DFT results

[RPBE//rev-vdW-DF2] reaction Co(acac)3* → Co(CH3C(O)CC(CH3)O)(acac)2* + H* on Co/Si-terminated CoSi2(110), acac: acetylacetonate: apparent activation barrier, referenced to the gas-phase reactant = 2.51 eV
[rev-vdW-DF2] MoOCl4* → MoCl4* + O* on Mo(110) precovered with 10.7 CO/nm², in-plane cell area 1.12 nm² (remark: this method missed its lab check on clean surfaces' barriers; the layer rearranges into a higher form than its reference, and a lower one may exist; any barrier to entering the layer is left out; only an estimate, as no saddle converged): apparent activation barrier, referenced to the gas-phase reactant = -0.28 eV
[RPBE//rev-vdW-DF2] H2O* → OH* + H*, Rh(111), 2.5 Me-amd nm⁻² precoverage, 1.57 nm² cell, Me-amd: N,N'-dimethylacetamidinate (remark: any barrier to entering the layer is left out): apparent activation barrier, referenced to the gas-phase reactant = 1.09 eV
[optB88-vdW//rev-vdW-DF2] the reaction Rh(CH2CHCH2)(CO)2* → Rh(CO)2* + CH2CHCH2* on Si-terminated MnP-type RhSi(011) (axes b < a < c) precovered with 3.8 CH2CHCH2 per nm², 1.58 nm² cell (remark: the same calculation in rev-vdW-DF2 missed its lab check on clean surfaces' barriers; the layer has a lower arrangement that the search missed; the saddle has no imaginary mode on a rigid slab; the surface itself rearranges; any barrier to entering the layer is left out): apparent activation barrier, referenced to the gas-phase reactant = -1.32 eV
[r2SCAN+rVV10//rev-vdW-DF2] reaction MoH2Cp2* → MoH2(cyclo[CCHCHCHCH])(Cp)* + H* on Si-terminated tetragonal MoSi2(112) precovered with 4.8 I per nm², in-plane cell area 1.65 nm² (remark: the same calculation in rev-vdW-DF2 missed its lab check on clean surfaces' barriers; the surface itself rearranges; the layer rearranges into a higher form than its reference, and a lower one may exist; any barrier to entering the layer is left out): apparent activation barrier, referenced to the gas-phase reactant = -0.15 eV
[optB88-vdW//rev-vdW-DF2] the reaction Ru(hfac)2(CO)2* → Ru(hfac)2(CO)* + CO* on Ru(0001) precovered with 3.8 CO per nm², 1.59 nm² cell, hfac: hexafluoroacetylacetonate (remark: the same calculation in rev-vdW-DF2 missed its lab check on clean surfaces' barriers; any barrier to entering the layer is left out): apparent activation barrier, referenced to the gas-phase reactant = -2.91 eV
[rev-vdW-DF2] reaction Al(EtCp)I2* → Al(EtCp)I* + I* on Al-terminated Ni2Al3(10-11) (remark: this method missed its lab check): apparent activation barrier, referenced to the gas-phase reactant = -2.89 eV
[rev-vdW-DF2] the reaction CoCl2* → CoCl* + Cl* on Al/Co-terminated CoAl(110) precovered with 5.5 C2H5 per nm², 0.91 nm² cell (remark: this method missed its lab check on clean surfaces' barriers; the saddle has no imaginary mode on a rigid slab; the layer rearranges into a higher form than its reference, and a lower one may exist; the search may have missed a lower arrangement of the layer): apparent activation barrier, referenced to the gas-phase reactant = -1.81 eV
[optB88-vdW//rev-vdW-DF2] reaction AlH2(Cp)* → AlH(Cp)* + H* on Al-terminated NiAl(100) (remark: the same calculation in rev-vdW-DF2 missed its lab check): apparent activation barrier, referenced to the gas-phase reactant = -2.75 eV
[RPBE//rev-vdW-DF2] reaction Ti(N(CH3)2)4* → Ti(CH3NCH2)(N(CH3)2)3* + H* on Si-terminated C54-TiSi2(111) precovered with 8.8 Cl per nm², in-plane cell area 1.82 nm² (remark: the layer has a lower arrangement that the search missed; the surface itself rearranges; the layer rearranges into a higher form than its reference, and a lower one may exist; may include a further rebuilding of the surface): apparent activation barrier, referenced to the gas-phase reactant = 3.53 eV
[RPBE//rev-vdW-DF2] the reaction MoO2Br2* → MoO2Br* + Br* on Si-terminated Mo3Si(110) precovered with 14.8 H per nm², 1.35 nm² cell (remark: the barrier may be too high, as the path starts above the reactants' lowest state; the layer rearranges into a higher form than its reference, and a lower one may exist): apparent activation barrier, referenced to the gas-phase reactant = 0.17 eV, ΔEa,app (covered − clean), with gas-phase reference states = 1.23 eV
[r2SCAN+rVV10//rev-vdW-DF2] the reaction Ir(MeCp)(cod)* → Ir(cod)* + (MeCp)* on Ir(111) precovered with 1.2 (MeCp) per nm², 1.61 nm² cell, cod: 1,5-cyclooctadiene (remark: the same calculation in rev-vdW-DF2 missed its lab check on clean surfaces' barriers; the path may rise further; any barrier to entering the layer is left out; only an estimate, as no saddle converged): apparent activation barrier, referenced to the gas-phase reactant = -0.11 eV